First-principles data

With r2SCAN meta-GGA, we obtain for an O atom (bonded to 1 Ga and 2 Zn; 3.51 Å from the defect) at interstitial H (charge +1; as a hydroxyl; nearest metals Ga at 2.3 Å, Zn at 2.6 Å, Zn at 2.9 Å, Zn at 3.6 Å and Zn at 3.6 Å) in reduced-density amorphous InGaZnO4 (ρ = 5.53 g cm⁻³) (remark: not checked against measurements; a learned potential made the glass; includes a lasting rearrangement of the glass; without the cell's charged background, about 0.2 eV higher per unit of positive charge; with the core hole its sign may differ) an initial-state chemical shift of the O 1s binding energy from its mean in the defect-free film of -0.33 eV and an O 1s BE shift (initial state only, same atom, defective minus pristine) of 0.28 eV.